Simulation summary

LaLu5Nb2O14 in C2/m by DFT (PBEsol) (remark: doubtful) -> me* 2.22 m₀
Na2HfI6 in R-3, no. 148 by DFT (r2SCAN) (remark: doubtful) -> me* 1.64 m₀
Ge2SnF8 in C2/m by optB88-vdW -> me* 1.23 m₀
SbAt3 in R-3, no. 148, free-standing 2D crystal, 1 layer by rVV10 -> me* 0.21 m₀
magnesium boron nitride in P6_3/m, no. 176 by MVS -> me* 0.34 m₀
NaSnF2Br in P21/m by hybrid DFT (HSE06) (remark: doubtful) -> me* 0.74 m₀
Ba2SiSeS4 in Cm, no. 8 by MVS -> me* 0.99 m₀
Pb2CdSe3 in P-3m1, no. 164 by DFT (r2SCAN) -> me* 0.23 m₀